- Ta2Co2AlSb [I-42d]: DFT-PBEsol theoretical band gap 0.91 eV
- Sn2S3Se [P1]: HSE06+D3 density 4.650 g/cm³, mean distance to the nearest neighbour 2.579 Å
- Bi1 Cu1 In2 [#160], -1.2% biaxial strain in the (0001) plane: DFT-PBEsol (remark: doubtful) energy relative to the unstrained cell 1.711 meV/atom
- Nb12InAl3 [Pmmm], -1.5% uniaxial strain along [010]: DFT-r2SCAN volume 17.6 Å³/atom
- C6H12AgN2O8 [P-1], -1.2% biaxial strain in the (001) plane: r2SCAN+D3(BJ) longest distance from N to its first shell of neighbours 1.346 Å, strain normal to the (001) plane 1.442 %
- Au1 Cu1 K2 Se2 [#12], +1.5% biaxial strain in the (010) plane, other dimensions held: DFT-HSE06 mean distance to the nearest neighbour 2.692 Å, shortest distance from K to its first shell of neighbours 3.406 Å, longest distance from K to its first shell of neighbours 3.684 Å
- Ga2 Ni3 Sc1 [#194]: PET-OMat-S (machine-learned potential) shear modulus (Hill average) 58.11 GPa, Young's modulus (Hill average) 152.2 GPa, elastic constant C11 236.9 GPa, elastic constant C12 114.9 GPa, elastic constant C13 82.14 GPa, elastic constant C33 184.0 GPa
- BaHfSb2O8 [P-3m1]: CHGNet 0.3.0 (machine-learned potential) lowest optical phonon at the zone centre (negative if imaginary) -114.0 cm⁻¹
- chalcopyrite CuBS2, +0.8% biaxial strain in the (100) plane: PET-OMAD-S (machine-learned potential) energy relative to the unstrained cell 0.949 meV/atom, mean in-plane stress, positive in tension 1.374 GPa
- P2 Ru2 Ta1 [#164]: SevenNet-l3i5 (machine-learned potential) bulk modulus 220 GPa
- Ti3Te [Pm-3n]: DFT-r2SCAN energy of formation -0.39 eV/atom
- Ag1 Cd1 F3 [#221]: MGGAC (remark: doubtful) hole mass (harmonic mean over directions) 1.003 m_e
- H2 Nb1 O6 Ta1 [#146]: DFT-r2SCAN energy of formation -2.10 eV/atom
- Ag3 Dy3 Ge1 Si2 [#189]: PBEsol+U density of states within about 0.2 eV of the Fermi level 0.161 states/eV per atom, spin polarisation near the Fermi level -0.25 %, largest spin moment on one atom 4.980 μB
- Co2 Ga1 Hf2 Pt2 Zn1 [#115]: vdW-DF2 net moment 0.28 μB/atom
- L12 TiPd3 [Pm-3m]: GW (G0W0@PBE) density of states within about 0.2 eV of the Fermi level 0.328 states/eV per atom, mean Fermi velocity 2.776 10⁵ m/s
- TiMoPtSi3 [Amm2]: DFT-PBEsol volume 14.3 Å³/atom
- zincblende magnesium selenide: HSE06+BSE refractive index at 589 nm with excitons 2.459; vs expt.: MgSe (phase not stated): refractive index 2.44 (at 589 nm)
- La2PdAs2 [P63/mmc], at 1 GPa: DFT-r2SCAN reflectance at 589 nm 36.28 %, refractive index at 589 nm 3.103, extinction coefficient at 589 nm 1.626, refractive index at 193 nm 1.846, extinction coefficient at 193 nm 2.155
- In2 La6 N1 [#225]: MACE-MPA-0 (machine-learned potential) energy of formation -0.59 eV/atom
- Hf3ZrC2 [Pm]: DFT-r2SCAN shortest distance from Zr to its first shell of neighbours 2.307 Å, longest distance from Zr to its first shell of neighbours 2.317 Å
- WC-type ZrSe [#187]: DFT-r2SCAN bulk modulus 126 GPa
- LaOsAl4 [Pmma]: PET-OMat-S (machine-learned potential) volume 19.6 Å³/atom
- Ba1 Cu2 Sb2 [#129]: WC density of states within about 0.2 eV of the Fermi level 0.363 states/eV per atom